First-principles data

Ta-Mn-Ir-Al compound TaMnIrAl (F-43m, #216) by MACE-MPA-0 (machine-learned potential) -> aggregate compressional wave velocity V$_{P}$ 5.161 km s⁻¹, polycrystalline shear wave velocity 2.591 km s⁻¹, elastic-constant Debye temperature T$_{D}$ 356.9 K
V-Au compound VAu$_{3}$ (Pm-3m, #221) by SevenNet-l3i5 (machine-learned potential) -> aggregate compressional wave velocity V$_{P}$ 3.231 km s⁻¹, polycrystalline shear wave velocity 1.425 km s⁻¹, elastic-constant Debye temperature T$_{D}$ 184.2 K
Y-Li-Ag compound YLi$_{4}$Ag (F-43m, #216) by HSE06 -> aggregate compressional wave velocity V$_{P}$ 3.299 km s⁻¹, polycrystalline shear wave velocity 1.283 km s⁻¹, elastic-constant Debye temperature T$_{D}$ 162.5 K
ordered Al$_{0.25}$Ga$_{0.75}$Sb$_{0.75}$P$_{0.25}$ (R3m, #160) by PBEsol -> aggregate compressional wave velocity V$_{P}$ 4.536 km s⁻¹, polycrystalline shear wave velocity 2.589 km s⁻¹, elastic-constant Debye temperature T$_{D}$ 287.9 K
TaNb3Pt (Cm) by PBEsol -> aggregate compressional wave velocity V$_{P}$ 4.986 km s⁻¹, polycrystalline shear wave velocity 2.467 km s⁻¹, elastic-constant Debye temperature T$_{D}$ 320.7 K
ZnAlGaSe$_{3}$Te (P1, #1) by PBEsol -> aggregate compressional wave velocity V$_{P}$ 3.801 km s⁻¹, polycrystalline shear wave velocity 2.192 km s⁻¹, elastic-constant Debye temperature T$_{D}$ 247.3 K
ordered Ga$_{0.5}$Al$_{0.5}$BN$_{2}$ (Pm, #6) by PBEsol -> aggregate compressional wave velocity V$_{P}$ 10.60 km s⁻¹, polycrystalline shear wave velocity 6.267 km s⁻¹, elastic-constant Debye temperature T$_{D}$ 1025 K
Mo$_{3}$C$_{2}$P (R32, #155) by PBEsol -> aggregate compressional wave velocity V$_{P}$ 8.223 km s⁻¹, polycrystalline shear wave velocity 4.766 km s⁻¹, elastic-constant Debye temperature T$_{D}$ 696.1 K
Ce$_{3}$GaN (cerium gallium nitride) (Pm-3m, #221) by MACE-MPA-0 (machine-learned potential) -> aggregate compressional wave velocity V$_{P}$ 3.894 km s⁻¹, polycrystalline shear wave velocity 2.074 km s⁻¹, elastic-constant Debye temperature T$_{D}$ 244.2 K
Ag$_{3}$AsSe$_{4}$ (P-43m, #215) by PET-OMAD-S (machine-learned potential) -> aggregate compressional wave velocity V$_{P}$ 3.421 km s⁻¹, polycrystalline shear wave velocity 1.348 km s⁻¹, elastic-constant Debye temperature T$_{D}$ 155.0 K
rock-salt cesium fluoride (Fm-3m, #225) by r2SCAN -> aggregate compressional wave velocity V$_{P}$ 2.961 km s⁻¹, polycrystalline shear wave velocity 1.529 km s⁻¹, elastic-constant Debye temperature T$_{D}$ 169.5 K [lab value: Debye temperature = 245 K]
ordered Ba$_{1.5}$Sr$_{0.5}$PtI (Pm, #6) by PBEsol -> aggregate compressional wave velocity V$_{P}$ 2.651 km s⁻¹, polycrystalline shear wave velocity 1.403 km s⁻¹, elastic-constant Debye temperature T$_{D}$ 143.8 K
Sr-Mg-In compound Sr$_{2}$MgIn$_{3}$ (Cm, #8) by PBEsol -> aggregate compressional wave velocity V$_{P}$ 3.637 km s⁻¹, polycrystalline shear wave velocity 2.142 km s⁻¹, elastic-constant Debye temperature T$_{D}$ 229.8 K
half-Heusler ZrPtSn by PET-OMAD-S (machine-learned potential) -> aggregate compressional wave velocity V$_{P}$ 4.493 km s⁻¹, polycrystalline shear wave velocity 2.400 km s⁻¹, elastic-constant Debye temperature T$_{D}$ 288.5 K
Sc-Zr-Mn compound ScZrMn$_{4}$ (F-43m, #216) by SevenNet-l3i5 (machine-learned potential) -> aggregate compressional wave velocity V$_{P}$ 5.547 km s⁻¹, polycrystalline shear wave velocity 2.081 km s⁻¹, elastic-constant Debye temperature T$_{D}$ 289.6 K
Cu$_{2}$CdSiSeSTe$_{2}$ (P1, #1) by PBEsol -> aggregate compressional wave velocity V$_{P}$ 4.200 km s⁻¹, polycrystalline shear wave velocity 2.117 km s⁻¹, elastic-constant Debye temperature T$_{D}$ 246.7 K
Ga$_{6}$PAs$_{4}$Sb (Pmm2, #25) by r2SCAN -> aggregate compressional wave velocity V$_{P}$ 5.031 km s⁻¹, polycrystalline shear wave velocity 2.958 km s⁻¹, elastic-constant Debye temperature T$_{D}$ 341.9 K
A15 Cr$_{3}$Pt (Pm-3n, #223) by PET-OMAD-S (machine-learned potential) -> aggregate compressional wave velocity V$_{P}$ 5.514 km s⁻¹, polycrystalline shear wave velocity 2.514 km s⁻¹, elastic-constant Debye temperature T$_{D}$ 365.6 K
Ta8MnMo (P-1) by PBEsol -> aggregate compressional wave velocity V$_{P}$ 4.412 km s⁻¹, polycrystalline shear wave velocity 2.058 km s⁻¹, elastic-constant Debye temperature T$_{D}$ 270.1 K
Lu2MnCo2 (Immm) by PBEsol -> aggregate compressional wave velocity V$_{P}$ 3.906 km s⁻¹, polycrystalline shear wave velocity 1.956 km s⁻¹, elastic-constant Debye temperature T$_{D}$ 258.9 K
ordered In$_{0.5}$Al$_{0.5}$P$_{0.5}$Sb$_{0.5}$ (P222$_{1}$, #17) by HSE06 -> aggregate compressional wave velocity V$_{P}$ 4.869 km s⁻¹, polycrystalline shear wave velocity 2.726 km s⁻¹, elastic-constant Debye temperature T$_{D}$ 300.4 K
MoNb (Fd-3m) by PET-OMAD-S (machine-learned potential) -> aggregate compressional wave velocity V$_{P}$ 5.412 km s⁻¹, polycrystalline shear wave velocity 2.489 km s⁻¹, elastic-constant Debye temperature T$_{D}$ 329.4 K [lab value: Nb0.5Mo0.5 (alloy, bcc, Im-3m): Debye temperature = 380 K (calorimetric)]
Sc$_{4}$NO$_{3}$ (Pm-3m, #221) by SevenNet-0 (machine-learned potential) -> aggregate compressional wave velocity V$_{P}$ 7.902 km s⁻¹, polycrystalline shear wave velocity 3.929 km s⁻¹, elastic-constant Debye temperature T$_{D}$ 585.0 K
Rb$_{2}$AgAlI$_{6}$ (rubidium silver aluminum iodide) (Fm-3m, #225) by PBEsol -> aggregate compressional wave velocity V$_{P}$ 2.780 km s⁻¹, polycrystalline shear wave velocity 1.400 km s⁻¹, elastic-constant Debye temperature T$_{D}$ 140.2 K